First-principles data

Q: What does PET-OMat-S (machine-learned potential) give for the (101) surface of V8Au (I4/mmm) (11.6 Å film)?
A: The surface energy is 2.42 J/m².

Q: What does GGA-PBEsol give for the (11-20) surface of NaLuO2 (R-3m) (9.9 Å film)?
A: The surface energy is 1.57 J/m².

Q: What does vdW-DF-C09 give for the (110) surface of TiNiSb (F-43m) (8.3 Å film) (remark: doubtful: it includes the strain energy of another functional's geometry)?
A: The surface energy is 1.48 J/m².

Q: What does r2SCAN+SOC give for a (010)-oriented ordered Cd0.6Hg0.4Se0.4Te0.6 surface (Cm) (9.0 Å thick film) (remark: doubtful: it includes the strain energy of another functional's geometry)?
A: The surface energy is 0.21 J/m².

Task: estimate the GGA-PBEsol result for a (010)-oriented marcasite-type OsTe2 surface (6.4 Å thick film).
Answer: surface energy 1.21 J/m²

Q: What does r²SCAN give for a (100)-oriented SnAg2CaS4 surface (I-42m) (6.1 Å thick film)?
A: The surface energy is 0.66 J/m².

Task: estimate the r2SCAN+SOC result for the (010) surface of Zn3S2Te (Imm2) (11.9 Å film).
Answer: surface energy 0.54 J/m²

Q: What does HSE give for the (100) surface of GdVO3 (Pnma) (5.6 Å film) (remark: not the ground state; doubtful: it includes the strain energy of another functional's geometry)?
A: The surface energy is 1.37 J/m².

Q: What does HSE give for a (010)-oriented AuCa2Ge2 surface (C2/m) (8.9 Å thick film) (remark: doubtful: it includes the strain energy of another functional's geometry)?
A: The surface energy is 1.04 J/m².

Q: What does BEEF-vdW give for a (11-20)-oriented ordered Sr0.5Ca0.5Si2 surface (P-3m1) (3.9 Å thick film) (remark: doubtful: it includes the strain energy of another functional's geometry)?
A: The surface energy is 0.79 J/m².

Task: estimate the GGA-PBEsol result for a (11-20)-oriented Ga2Cu2LaMg surface (P-3m1) (8.5 Å thick film).
Answer: surface energy 1.25 J/m²

Task: estimate the HSE result for the (001) surface of Ti2VC2 (C2/m) (16.6 Å film) (remark: doubtful: it includes the strain energy of another functional's geometry).
Answer: surface energy 2.56 J/m²